Simulation summary

| formula | system | method | remark | lower limit of log10 of the uptake rate on TiSi2(001) over that on SiO2 (150 °C) | lower limit of log10 of the uptake rate on TiSi2(001) over that on SiO2 (250 °C) | lower limit of log10 of the uptake rate on TiSi2(001) over that on SiO2 (350 °C) | upper limit of log10 of the uptake rate on TiSi2(001) over that on SiO2 (150 °C) | upper limit of log10 of the uptake rate on TiSi2(001) over that on SiO2 (250 °C) | upper limit of log10 of the uptake rate on TiSi2(001) over that on SiO2 (350 °C) |
|---|---|---|---|---|---|---|---|---|---|
| bare C54-TiSi2(001) substrate against an amorphous SiO2 substrate with 4.1 × 10¹⁴ OH/cm² | initial uptake of HfCl4 after the inhibitor acetylacetone (enol) (100 Pa; a full layer wherever it stays), p_precursor = 10 Pa | transition-state theory on r2SCAN+rVV10 (no better than guessing on published processes) | this method missed its lab check on sticking probabilities; first steps on ideal surfaces, not a film's selectivity; one patch of a glass that a learned potential made; the limits are for a further step that takes 1 s or no time; the slab has a lower form; this approach missed its lab check on selectivity; uptake on TiSi2(001) may be too high | -18.6 | -18.4 | -18.3 | -10.5 | -9.4 | -8.5 |